Calculated properties

| Formula | System | Theory | Remark | ¹⁷O quadrupole coupling constant (C_Q) [MHz] |
|---|---|---|---|---|
| a-InGaZnO₄ at a low density of 4.75 g/cm³ | O atom (bonded to 3 In and 1 Zn at 1.99 to 2.19 Å), defect-free, quenched sample 6 | HSE06 on r²SCAN geometries | such values missed their lab check; a learned potential made the glass | 2.80 |